optB88-vdW//r2SCAN+rVV10 run on amorphous SiO2 with 4.1 OH per nm², reaction [C2H2N3]* + Mo(CO)6 → [C2H2N3]Mo(CO)5* + CO at a full inhibitor layer of 1,2,4-triazole (bound by triazole + OH* → C2H2N3* + H2O; 3.4 per nm²), 1.45 nm² cell (remark: not checked against measurements; an unconfirmed saddle; one patch of a glass that a learned potential made; the slab has a lower form) finished: transition-state energy (relative to the separated reactants) = 0.65 eV, activation barrier (from the adsorbed state) = 1.39 eV